Ti5Ge3 in P63/mcm was studied in DFT-r2SCAN, where its elastic shear modulus equals 89 GPa and its Young's modulus equals 220 GPa.

Within DFT-r2SCAN, AgSi<sub>26</sub>C<sub>27</sub> in No. 216 is found to have an elastic shear modulus of 166 GPa and a Young's modulus of 398 GPa.

Y<sub>2</sub>ScNi in No. 62 was studied in DFT-r2SCAN, where its elastic shear modulus equals 20 GPa and its Young's modulus equals 55 GPa.

LaNiC2 in Amm2 was studied in DFT-r2SCAN, where its elastic shear modulus equals 83 GPa and its Young's modulus equals 207 GPa.

Nb4GaC3 in P63/mmc was studied in DFT-r2SCAN, where its elastic shear modulus equals 150 GPa and its Young's modulus equals 370 GPa.

Within DFT-r2SCAN, NaCuIn<sub>4</sub> in No. 63 is found to have an elastic shear modulus of 25 GPa and a Young's modulus of 63 GPa.

Ba<sub>3</sub>InO in No. 221 was studied in DFT-r2SCAN, where its elastic shear modulus equals 17 GPa and its Young's modulus equals 43 GPa.

Within DFT-r2SCAN, Sc<sub>5</sub>Ga<sub>2</sub>Sb<sub>2</sub> in No. 64 is found to have an elastic shear modulus of 43 GPa and a Young's modulus of 110 GPa.